Simulation summary

compound & space group & system & theory & remark & result \\
\hline
c-BN & - & complex formed by a N monovacancy and an interstitial H atom (V_{N}–H_{i}), global-minimum configuration found for each charge state & HSE06 hybrid DFT & not checked against measurements & change in defect formation energy at -1.5% volumetric strain under hydrostatic deformation, charge state +1, Fermi level at the VBM 80 meV; change in defect formation energy at +1.5% volumetric strain under hydrostatic deformation, charge state +1, Fermi level at the VBM -87 meV; formation energy shift for q = +1 at EF = EV under +2% in-plane biaxial strain on (001), energetically preferred orientation -70 meV; strain-induced shift in formation energy for the lowest-energy defect orientation, uniaxial stress along [110], -1% strain, q = +1, EF = E_VBM 46 meV; strain-induced shift in formation energy for the lowest-energy defect orientation, uniaxial stress along [110], +1% strain, q = +1, EF = E_VBM -44 meV \\
gas-phase electron-impact dissociative ionization N2H + e⁻ → H⁺ + N2 + 2e⁻ & - & parent molecule: diazenyl radical & B2GP-PLYP-D3(BJ)//ωB97X-D3(BJ) & not checked against measurements; the neutral has a lower form & thermochemical onset at 0 K 13.17 eV \\
cubic Mo & Im-3m, No. 229 & - & PBEsol + non-self-consistent spin-orbit coupling on rescaled r2SCAN geometries & not checked against measurements & bulk ballistic conductance per unit area along [001] at 300 K 1.30 ×10¹⁵ S/m² \\
Pd2Sb & Cmc21 & r2SCAN structure, axes a < c < b & r2SCAN+SOC + Boltzmann transport with a constant relaxation time & the same calculation in r2SCAN missed its lab check on Hall coefficients for a constant mean free path; a component's sign depends on the scattering that is assumed & ordinary RH (B ∥ a, B → 0, 295 K) -13.6 ×10⁻¹⁰ m³/C; ordinary low-field Hall coefficient RH for B ∥ b at 295 K (negative for electrons) 1.83 ×10⁻¹⁰ m³/C; initial slope dρ_H/dB of the ordinary Hall resistivity at 295 K for B ∥ c (negative if electron-like) -4.89 ×10⁻¹⁰ m³/C; orientationally averaged weak-field ordinary Hall coefficient at 295 K -5.54 ×10⁻¹⁰ m³/C \\